crystal, space group, system, theory, remark, result
NV2, P-31m, "oxygen interstitial defect, most stable position, O coordination: 6 V + 2 N", r²SCAN, -, minimum O-V distance 2.01 Å; minimum O-N distance 2.41 Å; distance between the O atom and the closest V site of the perfect lattice 1.96 Å
"silanol-terminated SiO2 (α-cristobalite, (101) face) with 4.9 single ≡Si–OH sites per nm²", -, "C atom (in a molecule with no bond to the surface; bonded to 3 H and N; one of 2 alike) of intact adsorbed Me2NNH2, 0.61 nm⁻² coverage", HSE06 ΔSCF on r²SCAN+rVV10 geometries, not checked against measurements, "core-level C 1s binding-energy shift (relative to C bonded to 3 H and N in gaseous Me2NNH2, a mean over 2 such atoms) 0.56 eV"
the aqueous cleavage of the Si-N bond of Si(NH2)(OH)2-NHSiH3 (a cluster model of silicon nitride) by OH⁻ with N(CH3)4⁺, -, "3 further explicit waters, etchant at 1 mol/L, its parts already together, associative path", ωB97M-V/SMD//B3LYP-D4, this method missed its lab check, "relative free energy of the product complex (PC) at 25 °C, with the sum of the isolated reactants set to zero -37.2 kJ/mol"
zinc-blende GaAs, F-43m, "Ga on As's site next to Ga on As's site, charge 0, spin 1, about Cs symmetry, nucleus: Ga with 4 As at 2.45 to 2.47 Å, 6.13 Å from the atom with the most spin", PBEsol on HSE06 geometries, the ground state is unsure; not a gapped ground state in this method; the isotropic part lacks core polarization, "⁶⁹Ga isotropic hyperfine coupling 28.1 MHz; b(⁶⁹Ga) (axial hf term, A∥ = a + 2b) 5.43 MHz"
ZrN, Fm-3m, Rh on Zr's site, r²SCAN, -, partial charge on rhodium from Bader analysis -0.07 e; magnetic moment on the Rh atom 0 Bohr magnetons; relaxation volume 2.8 Å^3; minimum Rh-N distance 2.06 Å; minimum Rh-Zr distance 2.56 Å
the reactant complex of the gas-phase ligand exchange Ru(CH3)Cp(CO)2 + Al(CH3)3 → Ru(CH3)2(CO)2 + Al(CH3)2Cp, -, singlet, r²SCAN-D4//ωB97X-D3(BJ), not checked against measurements, enthalpy change from the free reactants at 298 K -27.4 kJ/mol
single N atom inserted into amorphous Ti35Si22N43, -, "in one cell, at the most stable site, with nearby atoms Si 1.69, Ti 1.98, Ti 2.04, Ti 2.11 Å away", r²SCAN, a learned potential made the glass, "lowest of the three normal-mode frequencies of nitrogen in a rigid host 465 cm^-1; vibrational wavenumber of N in the frozen host (intermediate of three modes) 523 cm^-1; N vibrational frequency (frozen host, highest of three modes) 857 cm^-1"
β-Ga2O3, -, "arsenic interstitial defect, defects of charge +5 at 1 × 10²⁰ cm⁻³, no scattering by free electrons or holes", PBEsol (partly with r²SCAN force constants) + T-matrix and Boltzmann transport, the same calculation in r2SCAN missed its lab check on dopants that give free carriers; the defect's scattering is probably a little low, mean phonon-defect scattering rate at 1.5 THz (force-constant perturbation only) 30 ns⁻¹; mean phonon-defect scattering rate at 2 THz (force-constant perturbation only) 230 ns⁻¹; mean phonon-defect scattering rate at 3 THz (force-constant perturbation only) 210 ns⁻¹; mean phonon-defect scattering rate at 4 THz (force-constant perturbation only) 260 ns⁻¹; mean phonon-defect scattering rate at 6 THz (force-constant perturbation only) 330 ns⁻¹
a-In-Ga-O (cation ratio In:Ga = 1:1), -, "O atom (bonded to 2 In and 1 Ga at 1.81 to 2.17 Å), quenched sample no. 8, free of defects", HSE06 on r²SCAN geometries, "such values missed their lab check; a learned potential made the glass; the sign means little, as η is near 1", ¹⁷O quadrupolar coupling constant C_Q 2.79 MHz
"zirconium-doped rutile GeO2 (P42/mnm), 4.17% Ge-site substitution, 1.5×10²¹ cm⁻³", -, "neutral dopants arranged periodically, fixed undoped r2SCAN cell, without spin-orbit interaction", r²SCAN, not checked against measurements, "electron–dopant coupling strength (RMS matrix element × cell volume, Δk = 0.73 Å⁻¹, 1.54 eV from the CB edge) 18 eV Å³"
CH3CH2CH2CH* → CH3CH2CH2C* + H* on the Si/Ti-terminated C54-TiSi2(131) surface (lattice parameters a < b < c), -, -, RPBE//rev-vdW-DF2, not checked against measurements, ΔE_rxn (species adsorbed separately) 0.42 eV
water-phase oxidation of Ge-H in the SiGe model cluster GeH(SiH3)2-H by peroxyacetic acid with HF, -, "concerted oxidation pathway, 3 extra explicit waters, 1 mol L⁻¹ pre-associated etchant", ωB97M-V/C-PCM//B3LYP-D4, "this method missed its lab check; the change with temperature is unreliable; B3LYP-D4 and ωB97M-V disagree, so the saddle may be misplaced; probably too high, as this functional overestimates saddles with a long O-O bond; ωB97M-V's barriers for Ge and SiGe are far above those from measured etch rates", log10(k_Eyring/s⁻¹) per bond at 80 °C with 1 mol/L pre-associated etchant -8.3
reaction AlH3(N(CH3)3)* → AlH2(N(CH3)3)* + H* on Al/Rh-terminated RhAl(110) precovered with 15.8 Rh per nm², -, in-plane cell area 1.01 nm², rev-vdW-DF2, this method missed its lab check on clean surfaces' barriers, ETS relative to the gas-phase reactant -3.69 eV
Al3Sc, Pm-3m, "Zr impurity, rich limits from the elemental reference phases or the onset of spontaneous vacancy formation, neglecting secondary compound phases", r²SCAN, this method missed its lab check; this route is in doubt, "activation energy for Al-vacancy-mediated diffusion at equilibrium under Al-rich conditions, referenced to the most stable site 5.88 eV; equilibrium activation energy for diffusion by the Al vacancy mechanism, relative to its most stable site (Sc-rich limit) 2.60 eV"
Si vacancy–H complex near the Si3N4/Si(001) interface, -, 3.8 angstroms inside the silicon from interface 1, HISS, one site in one model; one charge is only metastable; the passivant doesn't stay bonded at the defect; includes a wider rearrangement of the stack; its rebonding leaves an atom further out short of a bond; the same calculation in HSE06 missed its lab check, (+3/+2) charge transition level above the Si VBM -0.21 eV
dissociation of adsorbed (CH3)2NNH2 into adsorbed CH3N(CH2)NH2 and H on Br-precovered Mo(110) (5.3 Br atoms per nm²), -, in-plane cell area 1.12 nm², RPBE//rev-vdW-DF2, -, ΔETS relative to the clean surface (gas-phase reference for both) 0.97 eV